Calculated properties

[r2SCAN meta-GGA] tetragonal La4Al2O (No. 139), same cell size and shape as La4Ga2O: mean nearest-neighbour distance = 2.762 Å, Al-site bond length averaged over the 9 nearest neighbours = 3.367 Å
[DFT (PBEsol)] tetragonal CoAg (No. 129), same cell size and shape as CoPt: mean nearest-neighbour distance = 2.488 Å, Ag-site bond length averaged over the 12 nearest neighbours = 2.726 Å
[r2SCAN meta-GGA] monoclinic TlSeO2F (No. 11), same cell size and shape as KSeO2F: mean nearest-neighbour distance = 1.921 Å, Tl-site bond length averaged over the 7 nearest neighbours = 2.881 Å
[r2SCAN meta-GGA] tetragonal Au4Zn4Ge (No. 139), same cell size and shape as Au4Ag4Ge: mean nearest-neighbour distance = 2.850 Å, Zn-site bond length averaged over the 12 nearest neighbours = 2.897 Å
[DFT (PBEsol)] tetragonal MnFeNi6 (No. 123), [110]–[001] shear strain: +2.4%: mean nearest-neighbour distance = 2.445 Å, min. Ni–1NN distance = 2.430 Å, maximum first-shell Ni–neighbour separation r_max = 2.526 Å
[DFT (PBEsol)] tetragonal LaSF (No. 129), biaxially strained by +1% in the (001) plane, cell otherwise fixed: mean nearest-neighbour distance = 2.683 Å, min. La–1NN distance = 2.572 Å, maximum first-shell La–neighbour separation r_max = 2.572 Å
[DFT (PBEsol)] Al2Co5Ni (I4/mmm), on the lattice of Fe2Co5Ni: mean nearest-neighbour distance = 2.462 Å, Al-site bond length averaged over the 12 nearest neighbours = 2.463 Å
[r2SCAN meta-GGA] monoclinic Ta2NbSe4 (No. 6), same cell size and shape as Ta2NbTe4: mean nearest-neighbour distance = 2.631 Å, average distance from the Se site to the atoms in its nearest-neighbour shell = 2.810 Å